- zinc-blende InP (F-43m), interstitial H, in the lowest form on its migration path: HSE06 (remark: the same calculation in r2SCAN missed its lab check) defect relaxation volume in charge state +1 at E_F = E_VBM 14.3 Å³, V_rel (q = +1, E_F = CBM) 28.5 Å³
- 3C-SiC (F-43m), substitutional Rh impurity at the Si site (RhSi), charge-state-specific ground-state geometry: DD-r²SCAN (remark: the spin is unsure; not checked against measurements) defect relaxation volume in charge state -1 at E_F = E_VBM 6.3 Å³, V_rel (q = -1, E_F = CBM) 6.6 Å³, lowest (most negative or least positive) strain derivative of the formation energy among defect orientations, (001) biaxial tension, charge state -1, Fermi level at the valence band maximum -192 meV/%, biaxial strain coefficient of the defect formation energy ((001) plane, tensile positive), highest value over all orientations, charge state -1, Fermi energy at the valence-band edge -89 meV/%, dE_f/dε for uniaxial stress ∥ [110] (ε > 0 in tension, q = -1, E_F = E_VBM, min. over orientations) -102 meV/%, formation energy change per unit tensile strain under [110] uniaxial stress, highest value over orientations, q = -1, E_F at the valence band maximum -47 meV/%
- TiSi2 (titanium silicide) (Cmcm), Ti antisite on the Si site (TiSi), site symmetry m2m, multiplicity 4, lowest of such forms found: r²SCAN relaxation volume in a 108-site supercell 6.4 Å³, Q_Bader(Ti), antisite 0.94 e
- wurtzite ZnO, vacancy–H complex (v_Zn–H_i), charge-state-specific ground-state geometry: DD-r²SCAN (remark: not checked against measurements) defect relaxation volume in charge state -1 at E_F = E_VBM -0.8 Å³, V_rel (q = -1, E_F = CBM) -3.3 Å³, formation energy shift per percent of tensile biaxial (001) strain, q = -1, at E_F = E_V 19 meV/%, dE_f/dε for uniaxial stress ∥ [100] (ε > 0 in tension, q = -1, E_F = E_VBM, min. over orientations) -2 meV/%, formation energy change per unit tensile strain under [100] uniaxial stress, highest value over orientations, q = -1, E_F at the valence band maximum 9 meV/%
- C-type Sc2O3, Li in an interstitial position (Li_i), at the global minimum of its migration energy profile: HSE06 (remark: a rival form or path lies close; not checked against measurements) defect relaxation volume in charge state +1 at E_F = E_VBM 4.6 Å³, V_rel (q = +1, E_F = CBM) 5.9 Å³
- W (Im-3m), Mg on W's site: r²SCAN (remark: the same calculation in PBEsol missed its lab check) trace of the relaxation volume tensor 0.3 Å³, strain derivative of the formation energy under tensile biaxial strain in the (110) plane -8 meV/%, dE_f/dε (uniaxial stress ∥ [100], tensile ε > 0) -3 meV/%
- Mo3Si (molybdenum silicide) (Pm-3n), O in an interstitial position (O_i): r²SCAN relaxation volume in a 216-site supercell 10.7 Å³, separation between the defect atom and its nearest Si neighbour 1.66 angstrom, Q_Bader(O), defect atom -1.50 e
- C-type Y2O3, substitutional Zr impurity at the Y site (ZrY), charge-state-specific ground-state geometry: DD-r²SCAN (remark: not checked against measurements) defect relaxation volume in charge state -1 at E_F = E_VBM -0.2 Å³, V_rel (q = -1, E_F = CBM) -4.9 Å³, lowest (most negative or least positive) strain derivative of the formation energy among defect orientations, (001) biaxial tension, charge state -1, Fermi level at the valence band maximum -3 meV/%, biaxial strain coefficient of the defect formation energy ((001) plane, tensile positive), highest value over all orientations, charge state -1, Fermi energy at the valence-band edge 5 meV/%, dE_f/dε for uniaxial stress ∥ [110] (ε > 0 in tension, q = -1, E_F = E_VBM, min. over orientations) -33 meV/%, formation energy change per unit tensile strain under [110] uniaxial stress, highest value over orientations, q = -1, E_F at the valence band maximum 37 meV/%
- Mo (Im-3m), Ar at a vacancy trap site, nearest neighbors of Ar: 14 Mo: r²SCAN (remark: rough, from a coarse k-mesh) trace of the relaxation volume tensor 3.5 Å³
- B2 RuAl, substitutional Ge impurity at the Ru site (GeRu): RPBE (remark: not checked against measurements) trace of the relaxation volume tensor 3.8 Å³, strain derivative of the formation energy under tensile biaxial strain in the (001) plane -49 meV/%, dE_f/dε (uniaxial stress ∥ [100], tensile ε > 0) -17 meV/%
- HfSiO4 (I41/amd), vacancy of Hf, in its lowest form at each charge: r²SCAN (remark: not checked against measurements) defect relaxation volume in charge state -2 at E_F = E_VBM 6.8 Å³, V_rel (q = -2, E_F = CBM) -1.1 Å³, formation energy shift per percent of tensile biaxial (001) strain, q = -2, at E_F = E_V -75 meV/%, dE_f/dε for uniaxial stress ∥ [100] (ε > 0 in tension, q = -2, E_F = E_VBM, min. over orientations) -94 meV/%, formation energy change per unit tensile strain under [100] uniaxial stress, highest value over orientations, q = -2, E_F at the valence band maximum 23 meV/%
- Ti2N (P42/mnm), H migration by the interstitial mechanism, at the highest saddle for diffusion along [001], H next to 6 Ti: r²SCAN (remark: rough, from a coarse k-mesh) trace of the relaxation volume tensor 0.4 Å³
- rutile GeO2 (P42/mnm), Ni on Ge's site, in its lowest form at each charge: HSE06 (remark: not checked against measurements) relaxation volume in charge state 0 -2.2 Å³, strain derivative of the formation energy in charge state 0 under tensile biaxial strain in the (001) plane 49 meV/%, strain derivative of the defect formation energy under uniaxial tension along [100], charge state 0 14 meV/%
- bixbyite In2O3, F–N complex (FO–NO), charge-state-specific ground-state geometry: DD-r²SCAN (remark: not checked against measurements) relaxation volume in charge state 0 4.0 Å³, lowest (most negative or least positive) strain derivative of the formation energy among defect orientations, (001) biaxial tension, q = 0 -55 meV/%, largest (most positive or least negative) strain derivative of the formation energy among defect orientations, (001) biaxial tension, q = 0 -38 meV/%, lowest slope of formation energy vs. tensile strain among defect orientations, uniaxial stress along [110], charge 0 -24 meV/%, maximum ∂E_form/∂ε over orientations, uniaxial tension along [110] with lateral relaxation, charge state 0 -2 meV/%
- Cu-Al compound Cu2Al3 (P-3m1), Cu antisite on the Al site (CuAl), Wyckoff multiplicity 1, site symmetry -3m.: r²SCAN relaxation volume in a 135-site supercell -3.4 Å³, Q_Bader(Cu), antisite -0.16 e
- Ni (Fm-3m), N in an interstitial position (N_i), FM order, global-minimum site, CN(N–Ni) = 6: RPBE (remark: rough, from a coarse k-mesh) trace of the relaxation volume tensor 7.9 Å³
- wurtzite AlN, O–Y complex (ON–YAl), charge-state-specific ground-state geometry: DD-r²SCAN (remark: not checked against measurements) defect relaxation volume in charge state -1 at E_F = E_VBM 17.7 Å³, V_rel (q = -1, E_F = CBM) 10.7 Å³, formation energy shift per percent of tensile biaxial (001) strain, q = -1, at E_F = E_V -453 meV/%, dE_f/dε for uniaxial stress ∥ [100] (ε > 0 in tension, q = -1, E_F = E_VBM, min. over orientations) -170 meV/%, formation energy change per unit tensile strain under [100] uniaxial stress, highest value over orientations, q = -1, E_F at the valence band maximum -156 meV/%
- diamond cubic Si (Fd-3m), Zn in an interstitial position (Zn_i), charge-state-specific ground-state geometry: DD-r²SCAN defect relaxation volume in charge state +1 at E_F = E_VBM 10.3 Å³, V_rel (q = +1, E_F = CBM) 7.6 Å³, formation energy shift per percent of tensile biaxial (001) strain, q = +1, at E_F = E_V -80 meV/%, dE_f/dε (uniaxial stress ∥ [110], tensile ε > 0, q = +1, E_F = E_VBM) -38 meV/%
- monoclinic ZrO2 (P21/c), C–vacancy complex (CO–VO), charge-state-specific ground-state geometry: DD-r²SCAN (remark: not checked against measurements) defect relaxation volume in charge state -1 at E_F = E_VBM 7.2 Å³, V_rel (q = -1, E_F = CBM) 6.9 Å³
- Al-Lu compound Al2Lu (Fd-3m), C in an interstitial position (C_i): r²SCAN relaxation volume in a 192-site supercell 10.8 Å³, separation between the defect atom and its nearest Al neighbour 1.96 angstrom
- InGaZnO4 (indium gallium zinc oxide) (P2/m), substitutional Sn impurity at the Ga site (SnGa), no cation disorder, lowest-energy defect geometry at each charge: r²SCAN (remark: not checked against measurements) defect relaxation volume in charge state +1 at E_F = E_VBM 9.8 Å³, V_rel (q = +1, E_F = CBM) 13.0 Å³, formation energy shift per percent of tensile biaxial (001) strain, q = +1, at E_F = E_V 3 meV/%, dE_f/dε (uniaxial stress ∥ [100], tensile ε > 0, q = +1, E_F = E_VBM) -7 meV/%
- monoclinic Ga2O3, substitutional Li impurity at the Ga site (LiGa), charge-state-specific ground-state geometry: HSEsol (remark: not checked against measurements) defect relaxation volume in charge state -2 at E_F = E_VBM 3.0 Å³, V_rel (q = -2, E_F = CBM) -11.2 Å³, formation energy shift per percent of tensile biaxial (001) strain, q = -2, at E_F = E_V -43 meV/%, dE_f/dε (uniaxial stress ∥ [100], tensile ε > 0, q = -2, E_F = E_VBM) -4 meV/%
- α-Al2O3 (R-3c), Sb on Al's site, in its lowest form at each charge: HSE06 (remark: not checked against measurements) defect relaxation volume in charge state -1 at E_F = E_VBM 18.2 Å³, V_rel (q = -1, E_F = CBM) 10.0 Å³
- ordered Hf0.5Zr0.5O2 (Pc), substitutional W impurity at the Hf site (WHf), ordered alloy, ground-state structure in each charge state: r²SCAN (remark: not checked against measurements) relaxation volume in charge state 0 -2.3 Å³